Computed values

According to RPBE on rescaled r2SCAN geometries, a free-standing 0.48 nm thick (0001) film of MoP (P-6m2) (3 atomic layers, both faces P-terminated, 300 K, current along [11-20]) (remark: not checked against measurements; a lower magnetic state may have been missed) has a G$_{ball}$/W (ΔE$_{F}$ = -0.2 eV) of 8.11 G₀/nm, a G$_{ball}$/W (ΔE$_{F}$ = -0.1 eV) of 7.89 G₀/nm, a G$_{ball}$/W (ΔE$_{F}$ = +0.1 eV) of 7.90 G₀/nm and a G$_{ball}$/W (ΔE$_{F}$ = +0.2 eV) of 8.01 G₀/nm.

At the PBEsol on rescaled r2SCAN geometries level, a freestanding 2.28 nm thick membrane with (110) surface orientation, made of Cu (Fm$\bar{3}$m) (18 atomic layers, 300 K, current along [001]) (remark: not checked against measurements) shows a width-normalized ballistic conductance of 28.6 G₀/nm, a G$_{ballistic}$/A of 0.978 ×10¹⁵ S/m², a ballistic conductance per unit area normalised by its bulk value of 0.875 and a relative conductivity σ/σ$_{bulk}$ (constant-τ approximation, same τ for both) of 0.797.